With PBEsol, we obtain for an Os_Fe center (site 3 of 6) in Al4GaFe15 (space group P4/mmm, no. 123) (doped with 3.33% osmium) a DOS near EF (about ±0.4 eV) of 0.743 states/eV per atom, a spin polarization P close to the Fermi level of -21.77 %, a net magnetic moment of the simulation cell (spin only) of 66.05 μB and a maximum spin magnetic moment on a single atom of 2.355 μB.